Calculated properties

MgVO2 in #166 by DFT-HSE06 -> computed band-gap energy 3.18 eV
AgIn3Sb2Te2 in P-4m2 by DFT-HSE06 -> computed band-gap energy 0.39 eV
La3Mg7In4 in #12 by r2SCAN+rVV10 -> computed band-gap energy 0.00 eV
Sr7PdSn8F48 in Fm-3m by r2SCAN0 -> computed band-gap energy 6.08 eV